Simulation summary

Calculations on Ag3Mn3VS8 (space group R-3m) (+0.75% biaxial strain in the (0001) plane) with r²SCAN yield an electronic DOS in a window of about ±0.4 eV centered on the Fermi energy of 0.324 states/eV per atom, a spin polarization near the Fermi level of 97.21 % and a max. atomic spin moment ms of 3.708 μB. Calculations on palladium manganese nickel sulfide (Pd6MnNiS8) (space group #10) (+1% uniaxial strain along [100]) with optB88-vdW yield an electronic DOS in a window of about ±0.4 eV centered on the Fermi energy of 0.304 states/eV per atom, a spin polarization near the Fermi level of -25.37 % and a max. atomic spin moment ms of 3.838 μB.